Q: What does harmonic transition-state theory on optB88-vdW//rev-vdW-DF2 give for CH$_2$CHCHCHCHCHCC* → CHCHCHCHCHCHCC* + H* on Cu(111) (remark: the same calculation in rev-vdW-DF2 missed its lab check on barriers)?
A: The log10 of the forward rate constant in s⁻¹ at 200 °C is -2.4, the log10 of the forward rate constant in s⁻¹ at 300 °C is 0.2, the log10 of the forward rate constant in s⁻¹ at 400 °C is 2.1 and the log₁₀(k_−1/s⁻¹), reverse step, per site with θ = 1 for each reacting adsorbate, T = 300 °C is 6.9.

Task: estimate the harmonic transition-state theory on optB88-vdW//rev-vdW-DF2 result for the reaction Ir(Me-amd)* → Ir* + Me-amd* on Al/Ir-terminated IrAl(110) (Me-amd: N,N'-dimethylacetamidinate) (remark: the same calculation in rev-vdW-DF2 missed its lab check on barriers).
Answer: log10 of the forward rate constant in s⁻¹ at 200 °C 6.0, log10 of the forward rate constant in s⁻¹ at 300 °C 6.8, log10 of the forward rate constant in s⁻¹ at 400 °C 7.4 and log₁₀(k_−1/s⁻¹), reverse step, per site with θ = 1 for each reacting adsorbate, T = 300 °C 10.3

Q: What does harmonic transition-state theory on r2SCAN+rVV10//rev-vdW-DF2 give for on-surface decomposition Co(CH$_3$CH(CH$_3$)NCHCNCH(CH$_3$)CH$_3$)* → Co* + CH$_3$CH(CH$_3$)NCHCNCH(CH$_3$)CH$_3$* over Co/Si-terminated CoSi(100) (remark: the same calculation in rev-vdW-DF2 missed its lab check on barriers; the energy of spin polarization is rev-vdW-DF2's; may be too high, as its change with spin is borrowed; the slab's lower magnetic state isn't used)?
A: The log10 of the forward rate constant in s⁻¹ at 200 °C is -1.9, the log10 of the forward rate constant in s⁻¹ at 300 °C is 0.8, the log10 of the forward rate constant in s⁻¹ at 400 °C is 2.7 and the log₁₀(k_−1/s⁻¹), reverse step, per site with θ = 1 for each reacting adsorbate, T = 300 °C is 6.3.

Q: What does harmonic transition-state theory on RPBE//rev-vdW-DF2 give for the bond-breaking step N$_2$H$_4$* → NH$_2$NH* + hydrogen adatom on molybdenum (110) with a preadsorbed CH$_2$CHCH$_2$ density of 2.7 nm⁻² (slab area 1.12 × 10⁻¹⁴ cm² per cell)?
A: The log10 of the forward rate constant in s⁻¹ at 200 °C is 8.9, the log10 of the forward rate constant in s⁻¹ at 300 °C is 9.7, the log10 of the forward rate constant in s⁻¹ at 400 °C is 10.2 and the log₁₀(k_−1/s⁻¹), reverse step, per site with θ = 1 for each reacting adsorbate, T = 300 °C is -2.1.

Task: estimate the harmonic transition-state theory on rev-vdW-DF2 result for the reaction Ir(MeCp)* → Ir* + (MeCp)* on Ir(211) (remark: this method missed its lab check on barriers; DFT didn't follow the whole path; the saddle is mainly another motion than the bond's breaking).
Answer: log10 of the forward rate constant in s⁻¹ at 200 °C -0.8, log10 of the forward rate constant in s⁻¹ at 300 °C 1.6, log10 of the forward rate constant in s⁻¹ at 400 °C 3.3 and log₁₀(k_−1/s⁻¹), reverse step, per site with θ = 1 for each reacting adsorbate, T = 300 °C 2.1

Q: What does harmonic transition-state theory on rev-vdW-DF2 give for the splitting of surface-bound SiBr$_2$Cl$_2$ into surface-bound SiBr$_2$Cl and one chlorine adatom on the silicon/titanium-terminated (131) face of C54 TiSi$_2$ (a-axis shortest, c-axis longest) (remark: this method missed its lab check on barriers; it probably has a faster way to split)?
A: The log10 of the forward rate constant in s⁻¹ at 200 °C is 12.9, the log10 of the forward rate constant in s⁻¹ at 300 °C is 12.9, the log10 of the forward rate constant in s⁻¹ at 400 °C is 12.9, the log₁₀(k_−1/s⁻¹), reverse step, per site with θ = 1 for each reacting adsorbate, T = 300 °C is -12.0 and the log10 of the reactive sticking coefficient at 300 °C is 0.0.

Task: estimate the harmonic transition-state theory on optB88-vdW//rev-vdW-DF2 result for the reaction NiCp(NO)* → Ni(Cp)* + NO* on Ni(111) (remark: the same calculation in rev-vdW-DF2 missed its lab check on barriers).
Answer: log10 of the forward rate constant in s⁻¹ at 200 °C 8.9, log10 of the forward rate constant in s⁻¹ at 300 °C 9.7, log10 of the forward rate constant in s⁻¹ at 400 °C 10.3, log₁₀(k_−1/s⁻¹), reverse step, per site with θ = 1 for each reacting adsorbate, T = 300 °C 6.9 and log10 of the reactive sticking coefficient at 300 °C 0.0

Q: What does harmonic transition-state theory on optB88-vdW//rev-vdW-DF2 give for scission of surface-bound CFCO into surface-bound CF and CO on Rh(211) (remark: the same calculation in rev-vdW-DF2 missed its lab check on barriers)?
A: The log10 of the forward rate constant in s⁻¹ at 200 °C is 6.6, the log10 of the forward rate constant in s⁻¹ at 300 °C is 7.9, the log10 of the forward rate constant in s⁻¹ at 400 °C is 8.8 and the log₁₀(k_−1/s⁻¹), reverse step, per site with θ = 1 for each reacting adsorbate, T = 300 °C is -2.6.

Q: What does harmonic transition-state theory on r2SCAN+rVV10//rev-vdW-DF2 give for *AlH$_2$ → *AlH + *H on the Al/Ni-terminated NiAl(110) facet (remark: the same calculation in rev-vdW-DF2 missed its lab check on barriers)?
A: The log10 of the forward rate constant in s⁻¹ at 200 °C is 12.4, the log10 of the forward rate constant in s⁻¹ at 300 °C is 12.6, the log10 of the forward rate constant in s⁻¹ at 400 °C is 12.7 and the log₁₀(k_−1/s⁻¹), reverse step, per site with θ = 1 for each reacting adsorbate, T = 300 °C is 11.2.

Q: What does harmonic transition-state theory on optB88-vdW//rev-vdW-DF2 give for the reaction ZrI2* + H* → ZrI* + HI* on Si-terminated ZrSi2(021) (axes c < a < b) (remark: the same calculation in rev-vdW-DF2 missed its lab check on barriers; probably too high; only an estimate, as no saddle converged)?
A: The log10 of the forward rate constant in site⁻¹ s⁻¹ at 200 °C and unit coverages is -10.7, the log10 of the forward rate constant in site⁻¹ s⁻¹ at 300 °C and unit coverages is -6.3, the log10 of the forward rate constant in site⁻¹ s⁻¹ at 400 °C and unit coverages is -3.2 and the log₁₀(k_−1/s⁻¹), reverse step, per site with θ = 1 for each reacting adsorbate, T = 300 °C is 10.5.

Task: estimate the harmonic transition-state theory on rev-vdW-DF2 result for the reaction Zn(C2H5)* → Zn* + C2H5* on Co(0001) (remark: this method missed its lab check on barriers).
Answer: log10 of the forward rate constant in s⁻¹ at 200 °C 4.0, log10 of the forward rate constant in s⁻¹ at 300 °C 5.3, log10 of the forward rate constant in s⁻¹ at 400 °C 6.3 and log₁₀(k_−1/s⁻¹), reverse step, per site with θ = 1 for each reacting adsorbate, T = 300 °C 5.4

Q: What does harmonic transition-state theory on rev-vdW-DF2 give for the reaction N(CH3)2* → CH3NCH2* + H* on Si-terminated tetragonal MoSi2(112) precovered with 1.6 N(CH3)2 per nm² (1.24 nm² cell) (remark: this method missed its lab check on clean surfaces' barriers)?
A: The log10 of the forward rate constant in s⁻¹ at 200 °C is 1.7, the log10 of the forward rate constant in s⁻¹ at 300 °C is 3.7, the log10 of the forward rate constant in s⁻¹ at 400 °C is 5.0 and the log₁₀(k_−1/s⁻¹), reverse step, per site with θ = 1 for each reacting adsorbate, T = 300 °C is 6.5.